DFT results

- hexagonal Mn₃Sn, Li dopant on a Sn site, on 1 of 6 sublattice sites: HSE06 (remark: doubtful: the cell may not be fully relaxed) density of states within about 0.4 eV of the Fermi energy 0.488 states/eV per atom, spin polarization P close to the Fermi level -54.28 %, net spin magnetisation per cell 71.94 μ_B, maximum atom-resolved spin moment 4.106 μ_B
- Mn₂Ga₂Si, thin (0001)-oriented layer, ~10 Å thick, indexed on the ordered crystal's axes, outermost Ga replaced by In: LDA density of states within about 0.2 eV of the Fermi energy 0.791 states/eV per atom, spin polarization P close to the Fermi level 22.14 %, maximum atom-resolved spin moment 2.193 μ_B
- (112̄0)-oriented InAl₂PSb₂ surface (P3m1), slab thickness = 4.3 Å: HISS (remark: doubtful: this k-mesh is coarse for a metal) ionisation energy 5.96 eV
- β-SeO₂, Fe dopant on a Se site (site 1 of 2), doped with 6.25% iron: rVV10 net spin magnetisation per cell 4 μ_B, maximum atom-resolved spin moment 2.723 μ_B
- (010)-oriented ordered Rb₀.₅K₀.₅N₂ surface (C2/m), slab thickness = 8.9 Å: r2SCAN+SOC density of states within about 0.2 eV of the Fermi energy 0.715 states/eV per atom
- LaYSeS (R3m), Sc dopant on an Y site, on 1 of 7 sublattice sites: r2SCAN+SOC density of states within about 0.4 eV of the Fermi energy 0.446 states/eV per atom
- Cu₄InSn₂Bi (Pmm2): LDA (remark: doubtful: it includes the strain energy of another functional's geometry) mixing energy relative to Cu₄Sn₃Bi and Cu₄In₃Bi in the Pmm2 structure -10.22 meV/atom
- (101)-oriented W₃Cr₂ surface (P4/mmm), slab thickness = 11.9 Å: HSE06 magnetic moment 0.35 Bohr magnetons per atom
- Ca3PtGa3Sn2 (P-62m): PET-MAD-S 1.6 (machine-learned potential) elastic modulus C44 44.89 GPa, Poisson's ratio from the Hill-averaged bulk and shear moduli 0.275, polycrystalline P-wave velocity 3.992 km/s, polycrystalline transverse sound velocity 2.225 km/s, Θ_D (elastic) 260.2 K
- MgFeIr₂ (Fm3̄m): SevenNet-0 (machine-learned potential) V/N 14.1 Å^3/atom
- ordered PtS₀.₅Se₁.₅, neutral S antisite on the Pt site (next to 1 S and 5 Se) in a sheet, calculated in a cell of 24 atoms: r2SCAN electron affinity χ 4.48 eV
- Ca2Li8As3P (Pm): HSE06 (remark: doubtful: it includes the strain energy of another functional's geometry) mixing energy relative to CaLi₄P₂ and CaLi₄As₂ in the R3̄m structure 1.986 meV/atom